Simulation summary

[r2SCAN] ZnSn2PbSe3S in Cm, no. 8: mean electronic dielectric constant ε_∞ = 10.06, direction-averaged n(0) = 3.172